Na3SbO4 in P-43n, Ge substituting for Sb, 1 in 4
functional: DFT-PBEsol
substitution energy E_sub: 0.72 eV

BaSrHfZrO6 in P4/mmm, Sb_Zr, 1 in 4
functional: DFT-PBEsol
remark: doubtful
substitution energy E_sub: 6.98 eV

GeSb2S4 in R3m, I_S (site 2 of 4), 1 in 16
functional: rev-vdW-DF2
substitution energy E_sub: 0.51 eV

AlZn in P-6m2, Ag_Al, 1 in 18
functional: PET-OMat-S (machine-learned potential)
substitution energy E_sub: -0.07 eV

Ti4Al2CN in P-3m1, Si substituting for Al, 1 in 8
functional: optB88-vdW
remark: doubtful: it includes the strain energy of another functional's geometry
substitution energy E_sub: -0.19 eV

GeSi3 in R-3m, N_Ge, 1 in 8
functional: DFT-PBE
substitution energy E_sub: 1.57 eV

Cd4S3Se in Pmm2, Al_Cd (next to 4 S), 1 in 16
functional: r2SCAN+rVV10
remark: doubtful: it includes the strain energy of another functional's geometry
substitution energy E_sub: -0.09 eV

SnSi5 in P2/m, In_Sn, 1 in 4
functional: DFT-PBE
substitution energy E_sub: 0.45 eV